* MnNi3Ga [C2/c], (110) surface: r2SCAN γ_surf 2.00 J/m²
* Bi4CdTe7(10-14) slab [P-3m1, no. 164]: r²SCAN+rVV10 γ_surf 0.44 J/m²
* Pt5ZnAs(113) slab [P4/mmm, no. 123]: r²SCAN+rVV10 γ_surf 1.78 J/m²
* Cd2Sn2SbAs3 [C2], (100) surface: r²SCAN+rVV10 γ_surf 0.66 J/m²
* SrPtIn(101) slab [Pnma, no. 62]: r2SCAN γ_surf 0.69 J/m²
* Ba4GeP4(211) slab [P-43n, no. 218]: r²SCAN+rVV10 γ_surf 0.84 J/m²
* AgGaTe2 (silver gallium telluride) [I-42d, no. 122], (101) face: r2SCAN γ_surf 0.31 J/m²
* SiSe2 [Ibam], (130) surface: r²SCAN+rVV10 γ_surf 0.13 J/m²